Computed values

ωB97M-V/SMD//B3LYP-D4 run on INT2 of the aqueous Br2 oxidation of the Cd-Se bond in the Cd(OH)(H2O)2-SeH cluster model of CdSe, 3 further explicit waters, etchant at 1 mol/L, multistep oxidation; at this point: with the bond whole and no new group other than water on the metal after the oxidant has split finished: Wiberg bond order between the central Cd and the leaving Se = 0.12, IAO charge on the central Cd atom = 1.54 e, leaving-selenium IAO charge = 0.09 e